α-cristobalite SiO2(101) with 4.9 single silanols per nm², band of the O-H stretch of OH bonded to Hf and Si (one mode per cell) at the reacting site before the step O-Hf(OMe)3* → O-HfH(OMe)2* + H2C=O (earlier: Hf(OMe)4 monomer binds at O-H and loses OMe as MeOH), 1.6 nm² cell; rev-vdW-DF2 (remark: not checked against measurements); infrared intensity (per cell, field normal to the surface) 14 km/mol
pristine W(110) slab, band of the bend of CH bonded to two C and W (the 6th highest in wavenumber of 7 such; one mode per cell) at the reacting site after the step aniline → NHPh* + H* (aniline dissociates at a bond to H), supercell cross-section 1.1 nm²; rev-vdW-DF2 (remark: not checked against measurements; the product may have lower forms); infrared intensity (per cell, field normal to the surface) 3.6 km/mol
amorphous InGaZnO4 with 6.9 OH per nm², band of the antisymmetric Mo-O stretch of O bonded to Mo (one mode per cell) at the reacting site before the step O-H* + O-MoO2Cl* → (O)2MoO2* + HCl (earlier: MoO2Cl2 binds at O-H and loses Cl as HCl), 1.2 nm² cell; rev-vdW-DF2 (remark: not checked against measurements; one small patch, and a learned potential made the glass); infrared intensity (per cell, field normal to the surface) 28 km/mol
hydroxylated α-Al2O3(0001), with 15.3 bridging OH per nm², band of the rock of CH3 bonded to Si (mixed with the antisymmetric Si-C stretch of CH3 bonded to Si; the 3rd highest in wavenumber of 3 such; one mode per cell) at the reacting site before the step O-SiMe3* + ZnEt2 → O-ZnEt* + SiMe3Et (earlier: SiMe3(NMe2) binds at O-H and loses NMe2 as HNMe2), 1.4 nm² cell; r²SCAN+rVV10 (remark: not checked against measurements); infrared intensity (per cell, field normal to the surface) 0.4 km/mol
bare Ge(001)-2×1, band of the Ge-H stretch of GeH bonded to B and two Ge (one mode per cell) at the reacting site after the step BH3(g) → BH2* + H* (at the two atoms of one dimer (bare Ge and bare Ge)), supercell cross-section 2.6 nm²; rev-vdW-DF2 (remark: not checked against measurements; other bonds also changed, which the equation doesn't show; the product may have lower forms); infrared intensity (per cell, field normal to the surface) 13 km/mol
amorphous Si3N4 at surface coverages of 4.3 nm⁻² for NH2 and 4.3 nm⁻² for NH, band of the rock of NH2 bonded to Si (4 modes per cell) at the reacting site after the step N-H* + SiMe3(NMe2) → N-SiMe3* + HNMe2, supercell cross-section 1.2 nm²; rev-vdW-DF2 (remark: not checked against measurements; one small patch, and a learned potential made the glass; the product may have lower forms); infrared intensity (per cell, field normal to the surface) 1.8 km/mol
pristine Cu(111) slab, band of the symmetric Si-C stretch of CH3 bonded to Si (one mode per cell) at the reacting site after the step SiMe3(NMe2) → SiMe3* + NMe2*, supercell cross-section 0.9 nm²; rev-vdW-DF2 (remark: not checked against measurements; the product may have lower forms); infrared intensity (per cell, field normal to the surface) 5.6 km/mol
AlN(10-10) surface with each top-layer Al capped by one NH2 and each top-layer N by one H, band of the less bonded N-H stretch of hydrogen-bonded NH2 bonded to Al (one mode per cell) at the reacting site after the step N-H* + HfCl4 → N-HfCl3* + HCl, supercell cross-section 0.9 nm²; PBEsol (remark: not checked against measurements; the product may have lower forms); infrared intensity (per cell, field normal to the surface) 0.3 km/mol
bare Mo(110), band of the up-and-down vibration of H bonded to three Mo (mixed with the in-plane vibration of H bonded to three Mo; the higher in wavenumber of 2 such; one mode per cell) at the reacting site before the step SiH2* → SiH* + H* (earlier: SiH4 dissociates at its bond to H, then the fragment gives H to the face), 1.1 nm² cell; rev-vdW-DF2 (remark: not checked against measurements); infrared intensity (per cell, field normal to the surface) 0.2 km/mol
GaAs(110) surface with each top-layer Ga capped by one OH and each top-layer As by one H, band of the bend of OH bonded to Ga (mixed with the rock of CH3 bonded to Si; the lower in wavenumber of 2 such; 2 modes per cell) at the reacting site after the step O-H* + SiMe3(NMe2) → O-SiMe3* + HNMe2, supercell cross-section 1.4 nm²; r²SCAN+rVV10 (remark: not checked against measurements; the product may have lower forms); infrared intensity (per cell, field normal to the surface) 5.4 km/mol
pristine Ru(0001) slab, band of the rock of CH3 bonded to two Ru (the lower in wavenumber of 2 such; one mode per cell) at the reacting site after the step AlMe3 → AlMe2* + Me*, supercell cross-section 1.0 nm²; r²SCAN+rVV10 (remark: not checked against measurements; the product may have lower forms); infrared intensity (per cell, field normal to the surface) 0.6 km/mol
Si(100)-2×1 saturated with one NH2 and one H per dimer (NH2 groups aligned on one side of the row), band of the Si-N stretch of NH2 bonded to Si (3 modes per cell) at the reacting site after the step N-H* + MoO2Cl2 → N-MoO2Cl* + HCl, supercell cross-section 1.2 nm²; rev-vdW-DF2 (remark: not checked against measurements; the product may have lower forms); infrared intensity (per cell, field normal to the surface) 5.1 km/mol
pristine Ir(111) slab, band of the symmetric Co-C stretch of CH bonded to two C and Co (one mode per cell) at the reacting site after the step CoCp(CO)2 → Co(C5H5)(CO)* + CO*, supercell cross-section 1.0 nm²; PBEsol (remark: not checked against measurements; the product may have lower forms); infrared intensity (per cell, field normal to the surface) 1.1 km/mol
hydroxylated (001) face of monoclinic-phase HfO2 with bridge-bonded OH at an areal density of 7.6 nm⁻², band of the antisymmetric Hf-O stretch of O bonded to two Hf and Mo (mixed with the skeletal bend at Mo bonded to Cl and five O; skeletal bend at Hf bonded to seven O; one mode per cell) at the reacting site before the step O-H* + O-MoO2Cl* → (O)2MoO2* + HCl (earlier: MoO2Cl2 binds at O-H and loses Cl as HCl), supercell cross-section 1.1 nm²; rev-vdW-DF2 (remark: not checked against measurements; less sure, as it couples to atoms that were held); infrared intensity (per cell, field normal to the surface) 44 km/mol
pristine Al(111) slab, band of the antisymmetric C-H stretch of CH3 bonded to N (mixed with the symmetric C-H stretch of CH3 bonded to N; the lower in wavenumber of 2 such; 6 modes per cell) at the reacting site after the step Hf(NMe2)4 → Hf(NMe2)3* + NMe2*, supercell cross-section 1.1 nm²; rev-vdW-DF2 (remark: not checked against measurements; the product may have lower forms); infrared intensity (per cell, field normal to the surface) 32 km/mol
pristine Rh(111) slab, band of the C-C stretch of CH bonded to two C and Rh (mixed with the bend of CH bonded to two C and Rh; the higher in wavenumber of 2 such; 2 modes per cell) at the reacting site before the step C5H5* + H* → CpH (earlier: CpH dissociates at a bond to H), supercell cross-section 1.0 nm²; r²SCAN+rVV10 (remark: not checked against measurements); infrared intensity (per cell, field normal to the surface) 0.0 km/mol
bare GaN(10-10), band of the umbrella of CH3 bonded to Si (3 modes per cell) at the reacting site after the step SiMe3(NMe2) → SiMe3* + NMe2*, 1.0 nm² cell; r²SCAN+rVV10 (remark: not checked against measurements; the product may have lower forms); infrared intensity (per cell, field normal to the surface) 23 km/mol